Simulation summary

rhombohedral lithium niobate (space group R3c, No. 161), substitutional cerium impurity at the lithium site; hybrid DFT (HSE06) (remark: less sure for a partly filled d or f shell; the host's gap is unsure; not checked against measurements); transition level above valence band (+3/+2): 2.95 eV; transition level below conduction band (+3/+2): 2.28 eV; transition level above valence band (+2/+1): 4.44 eV; transition level below conduction band (+2/+1): 0.79 eV
wurtzite aluminum nitride, oxygen interstitial; G0W0@r2SCAN + r2SCAN relaxation energies (remark: a lower state may be missing; the host's gap may be too narrow; not converged with the cell's size; not checked against measurements); transition level above valence band (+1/0): 0.96 eV; transition level above valence band (0/-2): 3.65 eV
2H-WSe2 (space group P63/mmc), Ge on W's site; G0W0@r2SCAN + r2SCAN+rVV10 relaxation energies (remark: a lower state may be missing; a doubtful quasiparticle; not converged with the cell's size; not checked against measurements); transition level above valence band (+1/0): 0.13 eV
free-standing single layer of 1T-HfS$_{2}$ with one adsorbed nickel atom; rev-vdW-DF2 (remark: its spin or shape changed in this method; such values missed their lab check); transition level above valence band (+2/+1): -0.35 eV; transition level below conduction band (+2/+1): 1.57 eV; transition level relative to the vacuum level (+2/+1): -6.86 eV
N_Te in free-standing monolayer 2H-WTe$_{2}$; rev-vdW-DF2 (remark: such values missed their lab check); transition level above valence band (+1/0): -0.20 eV; transition level below conduction band (+1/0): 1.30 eV; transition level relative to the vacuum level (+1/0): -5.10 eV; transition level above valence band (0/-1): 0.50 eV; transition level below conduction band (0/-1): 0.60 eV; transition level relative to the vacuum level (0/-1): -4.40 eV
Sn-for-O substitution in a freestanding monolayer of SnO; r2SCAN+rVV10 (remark: such values missed their lab check); transition level above valence band (-1/-2): 2.69 eV; transition level below conduction band (-1/-2): 0.73 eV; transition level relative to the vacuum level (-1/-2): -3.17 eV
BN (space group F-43m), interstitial Ni; r2SCAN with HSE06 band edges (remark: a lower state may be missing; less sure for a partly filled d or f shell; an unsure finite-size correction; the host's gap may be too narrow); transition level above valence band (+2/+1): 1.68 eV; transition level below conduction band (+2/+1): 4.11 eV
vacancy of S in free-standing monolayer PdS2 (pentagonal); r2SCAN+rVV10 (remark: such values missed their lab check); transition level above valence band (+1/0): -0.36 eV; transition level below conduction band (+1/0): 1.79 eV; transition level relative to the vacuum level (+1/0): -6.11 eV; transition level above valence band (0/-1): 1.60 eV; transition level below conduction band (0/-1): -0.16 eV; transition level relative to the vacuum level (0/-1): -4.16 eV
3C-silicon carbide (space group F$\bar{4}$3m, No. 216), substitutional vanadium impurity at the silicon site; hybrid DFT (HSE06) (remark: less sure for a partly filled d or f shell; a lower state may be missing; this method missed its lab check); transition level above valence band (+1/0): 1.20 eV; transition level below conduction band (+1/0): 1.03 eV; transition level above valence band (0/-1): 2.06 eV; transition level below conduction band (0/-1): 0.17 eV
sapphire (alumina), substitutional copper impurity at the aluminum site, most favourable atomic arrangement for each defect charge; hybrid DFT (HSE06) (remark: not checked against measurements); transition level above valence band (-1/-2): 5.13 eV; pressure coefficient of the transition level's height above the valence band (-1/-2): 27 meV/GPa; pressure coefficient of the transition level's depth below the conduction band (-1/-2): 25 meV/GPa
extra Cu atom in amorphous SiO$_{2}$ with one OH group per six Si, mean over the most stable site of each cell; DFT (r2SCAN) (remark: not checked against measurements; the glass is a bond-switching model); transition level above valence band (+2/+1): 0.52 eV; transition level above valence band (+1/-1): 4.00 eV
monoclinic hafnium oxide, substitutional sulfur impurity at the oxygen site, most favourable atomic arrangement for each defect charge; DD-r2SCAN (remark: not checked against measurements); transition level above valence band (+2/0): 2.40 eV; pressure coefficient of the transition level's height above the valence band (+2/0): -9 meV/GPa; pressure coefficient of the transition level's depth below the conduction band (+2/0): 17 meV/GPa
periclase (magnesium oxide), substitutional rhenium impurity at the magnesium site; hybrid DFT (HSE06) (remark: spin-orbit coupling matters here, and is left out; less sure for a partly filled d or f shell; the host's gap may be too narrow); transition level above valence band (+3/+2): 1.11 eV; transition level below conduction band (+3/+2): 5.43 eV; transition level above valence band (+2/+1): 3.61 eV; transition level below conduction band (+2/+1): 2.93 eV; transition level above valence band (+1/0): 4.60 eV; transition level below conduction band (+1/0): 1.94 eV
F_Se in free-standing monolayer 2H-MoSe$_{2}$; r2SCAN+rVV10 + spin-orbit coupling (remark: such values missed their lab check); transition level above valence band (+1/0): 0.68 eV; transition level below conduction band (+1/0): 0.78 eV; transition level relative to the vacuum level (+1/0): -4.80 eV; transition level above valence band (0/-1): 1.66 eV; transition level below conduction band (0/-1): -0.20 eV; transition level relative to the vacuum level (0/-1): -3.82 eV
3R-molybdenum disulfide, substitutional boron impurity at the sulfur site, Wyckoff 3a site, 3-fold coordinated by Mo, mean neighbour distance 2.40 Å; r2SCAN+rVV10 with HSE06 band edges + a hydrogenic model with r2SCAN's band mass; transition level above valence band (0/-1): 0.08 eV; transition level below conduction band (0/-1): 1.34 eV
hexagonal gallium nitride, hydrogen interstitial next to a substitutional lithium impurity at the gallium site, net spin moment: 1 μB for charge 0, 0 μB for charge -1; hybrid DFT (HSE06); transition level above valence band (0/-1): 0.55 eV; transition level below conduction band (0/-1): 2.66 eV
tetragonal zirconia, palladium interstitial; G0W0@r2SCAN + r2SCAN relaxation energies (remark: a lower state may be missing; less sure for a partly filled d or f shell; the host's gap may be too narrow; not converged with the cell's size; not checked against measurements); transition level above valence band (+2/+1): 2.90 eV; transition level above valence band (+1/0): 3.32 eV
ordered In$_{0.125}$Al$_{0.875}$N (space group Cm, No. 8), substitutional niobium impurity at the indium site, ordered phase of the alloy; DD-RSH-CAM (remark: less sure for a partly filled d or f shell); transition level above valence band (+2/+1): 3.25 eV; transition level below conduction band (+2/+1): 1.98 eV; transition level above valence band (+1/0): 4.04 eV; transition level below conduction band (+1/0): 1.19 eV
YAG (Y3Al5O12) (space group Ia-3d), C on O's site; r2SCAN with HSE06 band edges (remark: the host's gap may be too narrow); transition level above valence band (-1/-2): 5.04 eV; transition level below conduction band (-1/-2): 1.21 eV
zinc-blende Si$_{0.5}$Ge$_{0.5}$, substitutional tantalum impurity at the silicon site, chemically ordered alloy, most stable configuration at every charge state; hybrid DFT (HSE06) (remark: not checked against measurements); transition level above valence band (+1/0): 0.09 eV; pressure coefficient of the transition level's height above the valence band (+1/0): 89 meV/GPa; pressure coefficient of the transition level's depth below the conduction band (+1/0): -107 meV/GPa
zinc-blende GaSb (space group F-43m), Si on Sb's site; DD-RSH-CAM + a hydrogenic model with r2SCAN's band mass (remark: an unsure finite-size correction; spin-orbit coupling matters here, and is left out; this method missed its lab check); transition level above valence band (0/-1): 0.02 eV; transition level below conduction band (0/-1): 1.00 eV; vs expt.: GaSb (F-43m): defect level above the valence band 9.4 meV (for Si, acceptor, Sb site); GaSb (zincblende, F-43m): defect level above the valence band 0.01 eV (for Si, acceptor, approximate)
an extra Sb atom in organosilicate glass (SiCOH) with CH2 as a quarter of its bridges, mean over cells' lowest sites; PBEsol on r2SCAN geometries (remark: not checked against measurements; the glass is a bond-switching model); transition level above valence band (+1/0): 1.83 eV; transition level above valence band (0/-1): 3.63 eV
cubic Y2O3 (space group Ia-3), N on O's site next to a vacancy of Y, in its lowest form at each charge; hybrid DFT (HSE06) (remark: its two charges lie on unlike sites or axes; not checked against measurements); transition level above valence band (+1/0): 2.46 eV; pressure coefficient of the transition level's height above the valence band (+1/0): 28 meV/GPa; pressure coefficient of the transition level's depth below the conduction band (+1/0): 1 meV/GPa
β-Si3N4 (space group P63/m), interstitial Zn; r2SCAN with HSE06 band edges (remark: a lower state may be missing; the host's gap may be too narrow); transition level above valence band (+2/+1): 2.46 eV; transition level below conduction band (+2/+1): 3.31 eV; transition level above valence band (+1/0): 3.04 eV; transition level below conduction band (+1/0): 2.72 eV; transition level above valence band (0/-2): 5.24 eV; transition level below conduction band (0/-2): 0.53 eV
vacant Sn site in a free-standing single puckered layer of SnSe; hybrid DFT (HSE06) (remark: an unsure charge correction; such values missed their lab check); transition level above valence band (+2/0): -0.18 eV; transition level below conduction band (+2/0): 1.78 eV; transition level relative to the vacuum level (+2/0): -4.95 eV
diamond-cubic germanium, bismuth-vacancy complex, net spin moment: 2 μB for charge -1, 1 μB for charge -2; DFT (r2SCAN) (remark: the spin is unsure; depends on the cell's size; this method missed its lab check); transition level above valence band (-1/-2): 0.25 eV; transition level below conduction band (-1/-2): 0.19 eV
α-quartz SiO2 (space group P3221), Pd on Si's site, net spin 0 μB at charge -2 and 1 μB at charge -3; DFT (r2SCAN) (remark: an unsure charge correction; one charge would lose its carrier to a band; a lower state was found; this method missed its lab check); transition level above valence band (-2/-3): 6.75 eV; transition level below conduction band (-2/-3): -0.14 eV
IGZO (space group P2/m, No. 10), substitutional tungsten impurity at the gallium site, cation-ordered cell, minimum-energy defect configuration for every charge state; DFT (r2SCAN) (remark: not checked against measurements); transition level above valence band (+3/+2): 1.40 eV; pressure coefficient of the transition level's height above the valence band (+3/+2): -33 meV/GPa; pressure coefficient of the transition level's depth below the conduction band (+3/+2): 53 meV/GPa
ordered Ga$_{0.125}$Al$_{0.875}$N (space group Cm, No. 8), iron interstitial, ordered phase of the alloy; r2SCAN with HSE06 band edges (remark: a lower state may be missing; less sure for a partly filled d or f shell; an unsure finite-size correction; the host's gap may be too narrow); transition level above valence band (+3/+2): 0.48 eV; transition level below conduction band (+3/+2): 4.75 eV
a vacancy of Sn in free-standing monolayer 1T-SnSe2; hybrid DFT (HSE06) (remark: the carrier is lower when delocalised; such values missed their lab check); transition level above valence band (-1/-2): 1.84 eV; transition level below conduction band (-1/-2): -0.32 eV; transition level relative to the vacuum level (-1/-2): -4.73 eV
diamond cubic silicon, substitutional beryllium impurity; hybrid DFT (HSE06) (remark: may be too deep); transition level above valence band (0/-1): 0.25 eV; transition level below conduction band (0/-1): 0.89 eV; transition level above valence band (-1/-2): 0.54 eV; transition level below conduction band (-1/-2): 0.60 eV; vs expt.: Si (Fd-3m): defect level above the valence band 0.1915 eV (single crystal, for Be, acceptor), defect level above the valence band 0.42 eV (for Be, acceptor)
Hf_W in free-standing monolayer 2H-WS$_{2}$; r2SCAN+rVV10 (remark: such values missed their lab check); transition level above valence band (0/-1): 0.71 eV; transition level below conduction band (0/-1): 1.26 eV; transition level relative to the vacuum level (0/-1): -5.24 eV; transition level above valence band (-1/-2): 1.77 eV; transition level below conduction band (-1/-2): 0.21 eV; transition level relative to the vacuum level (-1/-2): -4.19 eV